Crystal, Symmetry, Case, Method, Remark, Surface energy per unit area [J m-2]
GaAlP2, P3m1, "(11-20)-oriented surface, 3.8 Å film", PBE+D3(BJ), doubtful: it includes the strain energy of another functional's geometry, 0.91
diplatinum silicide (Pt2Si), I4/mmm, "(100)-oriented surface, 9.8 Å film", MACE-MPA-0 (machine-learned potential), doubtful, 1.42
MoGeSi, I4mm, "(110)-oriented surface, 11.5 Å film", DFT-PBE, doubtful: it includes the strain energy of another functional's geometry, 1.91
NaAu2CdGe2, Imm2, "(100) surface, 8.6 Å film", DFT-PBE, -, 0.58